compound & system & theory & remark & result \\
\hline
a-HfO2/a-In2O3 interface with a nearby oxygen vacancy & 6.5 Å into the amorphous In2O3 from interface 1, total charge 0, reaction: the O vacancy + H2 → 2 H on its cations & r2SCAN + harmonic transition-state theory & one path at one site in one model; more than one step, with one saddle converged; only H's modes are counted; no tunnelling; not checked against measurements & ratio of reverse rate constants for H and D, k_r(H)/k_r(D), at 125 °C 2.4; ratio of reverse rate constants for H and D, k_r(H)/k_r(D), at 400 °C 1.8 \\
amorphous In-Ga-Zn oxide (In:Ga:Zn = 1:1:2) & Zn atom (bonded to 4 O; 3.59 Å from the defect) at an O vacancy (charge 0; the missing O was bonded to 1 In and 3 Zn; nearest metals In at 1.6 Å, Zn at 1.8 Å, Zn at 2.3 Å, Zn at 2.4 Å and Ga at 3.6 Å) & LAK on r2SCAN geometries & such values missed their lab check; a learned potential made the glass & ⁶⁷Zn quadrupole coupling C_Q (eQV_zz/h) -16.5 MHz \\
reaction Ir(C2H4)2Cp(g) + 25/4 O2(g) → Ir(s) + 2 C2H4(g) + 5 CO2(g) + 5/2 H2O(g) & - & RPBE//rev-vdW-DF2 & this method missed its lab check, putting depositions too far uphill & reaction energy (electronic) -26.25 eV; thermodynamic driving force as ΔG of reaction at 200 °C, each gas at 1 bar -27.65 eV; thermodynamic driving force as ΔG of reaction at 300 °C, each gas at 1 bar -27.96 eV; thermodynamic driving force as ΔG of reaction at 400 °C, each gas at 1 bar -28.27 eV \\
baddeleyite-type HfO2 & Ru-for-Hf substitution (RuHf), spin state with total moment 3 μB for defect charge +1 and 2 μB for defect charge 0 & hybrid DFT (HSE06) & - & transition level ε(+1/0) measured from the VBM 1.78 eV; transition level ε(+1/0) measured down from the CBM 3.94 eV \\